{"formula": "cubic Laves phase Rh2Sr", "xc": "r2SCAN+rVV10", "magnetic moment per atom [Bohr magnetons per atom]": 0.17}
{"formula": "Pm2O3", "sg": "Ia-3", "xc": "r2SCAN+rVV10", "heat of formation [eV per atom]": -3.72}